With PBEsol+DMFT, we obtain for MnCo3Al2 in P-3m1 a largest persistent d-electron local moment in the paramagnet of 3.214 μ_B and a largest instantaneous d-shell magnetic moment of 3.441 μ_B.

Experiment gives unstrained CdO (Fm-3m) an optical gap of 2.5 eV. Calculations on rock-salt cadmium(II) oxide (-2% (001) biaxial strain) with r2SCAN meta-GGA (remark: doubtful: the gap is so narrow that the bands may be crossed or inverted) yield a computed electronic band gap of 0.02 eV.

With MACE-MPA-0 (machine-learned potential), we obtain for Pt₂Ni₂GeSi₃ in Pm an isotropic shear modulus μ (Hill approximation) of 66.97 GPa, an E_VRH of 176.2 GPa, a Voigt-Reuss-Hill Poisson ratio ν_VRH of 0.315, a longitudinal sound speed in the polycrystalline material of 5.033 km/s, a transverse sound velocity vt of the polycrystalline aggregate of 2.614 km/s and an elastic Debye temperature θD of 360.8 K.

With GW (G₀W₀@r²SCAN), we obtain for cadmium metaborate in I4/m (uniaxial [001] strain of -1.2%) a computed minimum direct band gap of 5.903 eV.

Calculations on TiAgF₆ in Fm3̄m with r²SCAN-L yield an electronic density of states near the Fermi level (within about 0.2 eV) of 0.690 states/eV per atom.

Calculations on KNaTa₂O₆ in Amm2 (+3% (001) biaxial strain) with GGA-PBEsol yield an elastic strain energy of 25.28 meV/atom and a mean in-plane stress (negative in compression) of 10.54 GPa.

With HISS, we obtain for V₅W₃Pd₄ in I4mm (ordered, space group I4mm, 50% unlike pairs) an electronic density of states near the Fermi level (within about 0.4 eV) of 0.449 states/eV per atom.

With PET-OMat-S (machine-learned potential), we obtain for Co₂Ag₂Cu in I4mm an atomic volume of 13.9 Å^3/atom.